Calculated properties

We ran r2SCAN+rVV10 on the band of the Hf-O stretch of OH bonded to Hf (mixed with the motion of the slab's own bonds; the higher in wavenumber of 2 such; one mode per cell) at the reacting site before the step O-Hf(C5H5)(OH)2* + H2O → O-Hf(OH)3* + CpH (earlier: HfCp(NMe2)3 binds at O-H and loses NMe2 as HNMe2, then H2O replaces the grafted group's NMe2 with OH, releasing HNMe2 (twice)) on (101) surface of α-cristobalite SiO₂ with 4.9 Q³ silanols/nm² (computational cell 1.6 nm² in area) (remark: not checked against measurements; less sure, as it couples to atoms that were held) and found that its IR intensity per cell from the dynamic dipole normal to the surface is 5.3 km/mol.